Task: estimate the r²SCAN result for SrSn2 (I41/amd).
Answer: volumetric mass density 5.428 g/cm³, mean nearest-neighbour distance 3.108 angstrom, cell length a 4.619 angstrom, c-axis lattice parameter 18.64 angstrom and mean Sn-site bond distance (CN = 3) 2.899 angstrom

Q: What does GGA-PBEsol give for Cd₂ICl₅ (C2)?
A: The volumetric mass density is 3.136 g/cm³, the mean nearest-neighbour distance is 2.477 angstrom, the cell length a is 11.73 angstrom, the unit-cell parameter b is 6.065 angstrom, the c-axis lattice parameter is 9.065 angstrom and the β (conventional cell) is 119.7 deg.

Task: estimate the HSE result for SrZnWO₅ (C2/c).
Answer: volumetric mass density 6.309 g/cm³, mean nearest-neighbour distance 1.984 angstrom, cell length a 6.921 angstrom, unit-cell parameter b 9.309 angstrom, c-axis lattice parameter 7.492 angstrom and β (conventional cell) 114.6 deg

Q: What does r²SCAN give for TiGe₃C₄ (P3m1)?
A: The volumetric mass density is 5.315 g/cm³, the mean nearest-neighbour distance is 1.987 angstrom, the cell length a is 3.249 angstrom, the c-axis lattice parameter is 10.72 angstrom and the mean Ge-site bond distance (CN = 4) is 1.986 angstrom.

Task: estimate the r²SCAN result for LaSeF (R-3m).
Answer: volumetric mass density 5.189 g/cm³, mean nearest-neighbour distance 2.749 angstrom, cell length a 4.329 angstrom, c-axis lattice parameter 28.03 angstrom and mean Se-site bond distance (CN = 4) 3.000 angstrom

Q: What does r²SCAN give for Ta₃NbV₆Al₂ (R3m)?
A: The volumetric mass density is 9.124 g/cm³, the mean nearest-neighbour distance is 2.619 angstrom, the cell length a is 4.908 angstrom, the c-axis lattice parameter is 26.06 angstrom, the Nb–neighbour distance averaged over the 16 closest atoms is 2.996 angstrom and the Ta–neighbour distance averaged over the 16 closest atoms is 2.991 angstrom.

Task: estimate the r²SCAN result for RbHS (Cmcm) (at 6 GPa).
Answer: volumetric mass density 3.384 g/cm³, mean nearest-neighbour distance 1.810 angstrom, distance from rubidium to the closest atom in its first coordination shell 2.758 angstrom, largest Rb–ligand distance in the first coordination shell 3.393 angstrom and ΔV/V0 -25.36 %

Q: What does r2SCAN+rVV10 give for Zr₂SSe₃ (P3̄m1)?
A: The volumetric mass density is 4.998 g/cm³, the mean nearest-neighbour distance is 2.640 angstrom, the cell length a is 7.515 angstrom, the c-axis lattice parameter is 6.132 angstrom and the mean Zr-site bond distance (CN = 6) is 2.660 angstrom.

Task: estimate the r²SCAN result for TaTiZnGa (I4̄m2).
Answer: volumetric mass density 9.717 g/cm³, mean nearest-neighbour distance 2.801 angstrom, cell length a 3.963 angstrom, c-axis lattice parameter 7.921 angstrom and mean Ta-site bond distance (CN = 12) 2.802 angstrom

Task: estimate the r²SCAN result for BaSr3ZnCd (Amm2).
Answer: volumetric mass density 3.938 g/cm³, mean nearest-neighbour distance 3.449 angstrom, cell length a 5.764 angstrom, unit-cell parameter b 5.757 angstrom, c-axis lattice parameter 14.69 angstrom and Ba–neighbour distance averaged over the 9 closest atoms 3.808 angstrom

Q: What does r²SCAN give for ZrMoNbN3 (P3m1)?
A: The volumetric mass density is 8.162 g/cm³, the mean nearest-neighbour distance is 2.202 angstrom, the cell length a is 3.142 angstrom, the c-axis lattice parameter is 7.665 angstrom and the mean Mo-site bond distance (CN = 6) is 2.200 angstrom.

Q: What does r²SCAN give for AuGa (I4₁/amd)?
A: The volumetric mass density is 12.90 g/cm³, the mean nearest-neighbour distance is 2.876 angstrom, the cell length a is 4.068 angstrom, the c-axis lattice parameter is 8.299 angstrom and the mean Ga-site bond distance (CN = 12) is 2.896 angstrom.